formula, space group, case, method, remark, work function Φ [eV]
Pt2Mg5(001), "C2/c, monoclinic", 3.7 Å film, HSE06, -, 2.8
BiPdMg4(001), "C2/c, monoclinic", 10.5 Å film, TM, -, 3.7
Co2IrTi3(110), "P4/mmm, tetragonal", 8.3 Å film, r2SCAN, doubtful, 4.2
Sn2CuAuPd(11-20), "P3m1, trigonal", 4.4 Å film, r2SCAN, doubtful, 4.2
Ni4SrP2(100), "Cmmm, orthorhombic", 9.7 Å film, WC, -, 3.7
AlPdMgBa(11-20), "R3m, rhombohedral", 11.2 Å film, r2SCAN, -, 3.0
Al3CuY2(11-20), "P3m1, trigonal", 6.6 Å film, PBEsol, -, 3.9
Mg4Y5Zn, P4/mmm, "(101) surface, 10.8 Å film", HSE06, -, 3.2